Formula & Space group & Theory & Remark & Result \\
\hline
cobalt diphosphide & P2$_1$/c & optB88-vdW//rev-vdW-DF2 & not checked against measurements & formation free energy at 200 °C with harmonic phonons, referenced to solid Co and black phosphorus -0.507 eV atom⁻¹; formation free energy at 300 °C with harmonic phonons, referenced to solid Co and black phosphorus -0.500 eV atom⁻¹; formation free energy at 400 °C with harmonic phonons, referenced to solid Co and black phosphorus -0.492 eV atom⁻¹ \\
Rh$_7$B$_3$ & P6$_3$mc & rev-vdW-DF2 & not checked against measurements & harmonic ΔG of formation at 200 °C -0.266 eV atom⁻¹; harmonic ΔG of formation at 300 °C -0.271 eV atom⁻¹; harmonic ΔG of formation at 400 °C -0.276 eV atom⁻¹ \\
Sc$_4$C$_3$ & I$\bar{4}$3d & r²SCAN+rVV10//rev-vdW-DF2 & not checked against measurements; counts from a magnetic state of an element, which rev-vdW-DF2 finds nonmagnetic & harmonic ΔG of formation at 200 °C -0.691 eV atom⁻¹; harmonic ΔG of formation at 300 °C -0.689 eV atom⁻¹; harmonic ΔG of formation at 400 °C -0.688 eV atom⁻¹ \\
Zn$_2$Sc & P6$_3$/mmc & optB88-vdW//rev-vdW-DF2 & not checked against measurements & harmonic ΔG of formation at 200 °C -0.339 eV atom⁻¹; harmonic ΔG of formation at 300 °C -0.336 eV atom⁻¹; harmonic ΔG of formation at 400 °C -0.332 eV atom⁻¹ \\
δ′-niobium nitride & - & RPBE//rev-vdW-DF2 & not checked against measurements & harmonic formation free energy at 200 °C relative to solid Nb and gaseous N$_2$ at 1 bar -0.681 eV atom⁻¹; harmonic formation free energy at 300 °C relative to solid Nb and gaseous N$_2$ at 1 bar -0.629 eV atom⁻¹; harmonic formation free energy at 400 °C relative to solid Nb and gaseous N$_2$ at 1 bar -0.578 eV atom⁻¹ \\
pentanickel tetraphosphide & P6$_3$mc & r²SCAN+rVV10//rev-vdW-DF2 & not checked against measurements & formation free energy at 200 °C with harmonic phonons, referenced to solid Ni and black phosphorus -0.509 eV atom⁻¹; formation free energy at 300 °C with harmonic phonons, referenced to solid Ni and black phosphorus -0.507 eV atom⁻¹; formation free energy at 400 °C with harmonic phonons, referenced to solid Ni and black phosphorus -0.506 eV atom⁻¹ \\
Zn$_8$Cu$_5$ & I$\bar{4}$3m & r²SCAN+rVV10//rev-vdW-DF2 & not checked against measurements & harmonic ΔG of formation at 200 °C -0.123 eV atom⁻¹; harmonic ΔG of formation at 300 °C -0.121 eV atom⁻¹; harmonic ΔG of formation at 400 °C -0.120 eV atom⁻¹ \\
Co$_5$B$_{16}$ & Pmma & r²SCAN+rVV10//rev-vdW-DF2 & not checked against measurements & harmonic ΔG of formation at 200 °C -0.131 eV atom⁻¹; harmonic ΔG of formation at 300 °C -0.132 eV atom⁻¹; harmonic ΔG of formation at 400 °C -0.133 eV atom⁻¹ \\
V$_3$B$_2$ & P4/mbm & optB88-vdW//rev-vdW-DF2 & not checked against measurements & harmonic ΔG of formation at 200 °C -0.671 eV atom⁻¹; harmonic ΔG of formation at 300 °C -0.663 eV atom⁻¹; harmonic ΔG of formation at 400 °C -0.656 eV atom⁻¹ \\
niobium monoxide & Pm$\bar{3}$m & rev-vdW-DF2 & not checked against measurements; has imaginary modes & harmonic formation free energy at 200 °C relative to solid Nb and gaseous O$_2$ at 1 bar -1.926 eV atom⁻¹; harmonic formation free energy at 300 °C relative to solid Nb and gaseous O$_2$ at 1 bar -1.879 eV atom⁻¹; harmonic formation free energy at 400 °C relative to solid Nb and gaseous O$_2$ at 1 bar -1.832 eV atom⁻¹ \\
Al$_2$Zr$_3$ & P4$_2$/mnm & r²SCAN+rVV10//rev-vdW-DF2 & not checked against measurements & harmonic ΔG of formation at 200 °C -0.437 eV atom⁻¹; harmonic ΔG of formation at 300 °C -0.434 eV atom⁻¹; harmonic ΔG of formation at 400 °C -0.431 eV atom⁻¹ \\
beta-silicon nitride & - & optB88-vdW//rev-vdW-DF2 & not checked against measurements; has imaginary modes & harmonic formation free energy at 200 °C relative to solid Si and gaseous N$_2$ at 1 bar -0.926 eV atom⁻¹; harmonic formation free energy at 300 °C relative to solid Si and gaseous N$_2$ at 1 bar -0.870 eV atom⁻¹; harmonic formation free energy at 400 °C relative to solid Si and gaseous N$_2$ at 1 bar -0.814 eV atom⁻¹ \\